NiAs-type RhBi, neutral Bi vacancy defect ($\mathrm{Vac_{Bi}}$), Bi-rich by r2SCAN (remark: ends as Rh on Bi's site, 4.9 Å from a vacancy of Rh) → formation energy 2.08 eV